First-principles data

r2SCAN gives Ga16Ni3Sc4 [P4/mmm] an absorption of a small sphere in water (400 to 700 nm) of 10 μm²/μm³ and an absorption of a small sphere in water (700 to 1350 nm) of 3.4 μm²/μm³.
r2SCAN predicts that La3Ag9Ga2 [Immm] has an absorption of a small sphere in water (400 to 700 nm) of 26 μm²/μm³ and an absorption of a small sphere in water (700 to 1350 nm) of 4.4 μm²/μm³.
r2SCAN predicts that Ga2AuMg6 [Immm] has an absorption of a small sphere in water (400 to 700 nm) of 19 μm²/μm³ and an absorption of a small sphere in water (700 to 1350 nm) of 3.4 μm²/μm³.
r2SCAN predicts that Ni4YbCaGe2 [P-6m2] has an absorption of a small sphere in water (400 to 700 nm) of 28 μm²/μm³ and an absorption of a small sphere in water (700 to 1350 nm) of 6.3 μm²/μm³.
r2SCAN gives Ga4AuAg4 [I4/mmm] an absorption of a small sphere in water (400 to 700 nm) of 8.9 μm²/μm³ and an absorption of a small sphere in water (700 to 1350 nm) of 2.0 μm²/μm³.
r2SCAN predicts that CaCoRuB2 [I-4m2] has an absorption of a small sphere in water (400 to 700 nm) of 14 μm²/μm³ and an absorption of a small sphere in water (700 to 1350 nm) of 8.0 μm²/μm³.
r2SCAN gives GaCo3Zr2 [P63/mmc] an absorption of a small sphere in water (400 to 700 nm) of 12 μm²/μm³ and an absorption of a small sphere in water (700 to 1350 nm) of 3.8 μm²/μm³.
r2SCAN gives Zn2Cu2Sr [C2/c] an absorption of a small sphere in water (400 to 700 nm) of 28 μm²/μm³ and an absorption of a small sphere in water (700 to 1350 nm) of 3.5 μm²/μm³.
r2SCAN predicts that Al12Ga17 [I-43m] has an absorption of a small sphere in water (400 to 700 nm) of 2.2 μm²/μm³ and an absorption of a small sphere in water (700 to 1350 nm) of 0.59 μm²/μm³.
r2SCAN gives C15 Zn2Zr an absorption of a small sphere in water (400 to 700 nm) of 19 μm²/μm³ and an absorption of a small sphere in water (700 to 1350 nm) of 4.8 μm²/μm³.
r2SCAN gives Sn7Gd3 [Cmmm] an absorption of a small sphere in water (400 to 700 nm) of 13 μm²/μm³ and an absorption of a small sphere in water (700 to 1350 nm) of 3.8 μm²/μm³.
r2SCAN gives Au2Pt7Ba3 [R-3m] an absorption of a small sphere in water (400 to 700 nm) of 16 μm²/μm³ and an absorption of a small sphere in water (700 to 1350 nm) of 3.8 μm²/μm³.
r2SCAN gives In4Ca9H [I4/m] an absorption of a small sphere in water (400 to 700 nm) of 31 μm²/μm³ and an absorption of a small sphere in water (700 to 1350 nm) of 5.9 μm²/μm³.
r2SCAN gives Al2Cu3La [Cmcm] an absorption of a small sphere in water (400 to 700 nm) of 16 μm²/μm³ and an absorption of a small sphere in water (700 to 1350 nm) of 5.6 μm²/μm³.
r2SCAN predicts that AlIrCoNb [F-43m] has an absorption of a small sphere in water (400 to 700 nm) of 5.8 μm²/μm³ and an absorption of a small sphere in water (700 to 1350 nm) of 1.3 μm²/μm³.
r2SCAN gives Ir2NdGe2 [P4/nmm] an absorption of a small sphere in water (400 to 700 nm) of 18 μm²/μm³ and an absorption of a small sphere in water (700 to 1350 nm) of 5.5 μm²/μm³.
r2SCAN gives ZnY5Si2 [I4/mcm] an absorption of a small sphere in water (400 to 700 nm) of 24 μm²/μm³ and an absorption of a small sphere in water (700 to 1350 nm) of 7.5 μm²/μm³.
r2SCAN+U gives double perovskite OsNiBa2O6 an absorption of a small sphere in water (400 to 700 nm) of 3.5 μm²/μm³ and an absorption of a small sphere in water (700 to 1350 nm) of 0.32 μm²/μm³.
r2SCAN predicts that CaMg2AgIn4 [R-3m] has an absorption of a small sphere in water (400 to 700 nm) of 12 μm²/μm³ and an absorption of a small sphere in water (700 to 1350 nm) of 2.1 μm²/μm³.
r2SCAN gives Ga3Cu7Y2 [P2/m] an absorption of a small sphere in water (400 to 700 nm) of 24 μm²/μm³ and an absorption of a small sphere in water (700 to 1350 nm) of 4.7 μm²/μm³.
r2SCAN gives GaRhMn [P63/mmc] an absorption of a small sphere in water (400 to 700 nm) of 20 μm²/μm³ and an absorption of a small sphere in water (700 to 1350 nm) of 6.0 μm²/μm³.
r2SCAN predicts that Al2Mo2Hf [P4/mbm] has an absorption of a small sphere in water (400 to 700 nm) of 8.8 μm²/μm³ and an absorption of a small sphere in water (700 to 1350 nm) of 3.8 μm²/μm³.
r2SCAN gives Au4PdIr3La8 [R-3m] an absorption of a small sphere in water (400 to 700 nm) of 20 μm²/μm³ and an absorption of a small sphere in water (700 to 1350 nm) of 4.6 μm²/μm³.
r2SCAN predicts that Nb14MoPt [P4/mmm] has an absorption of a small sphere in water (400 to 700 nm) of 12 μm²/μm³ and an absorption of a small sphere in water (700 to 1350 nm) of 3.4 μm²/μm³.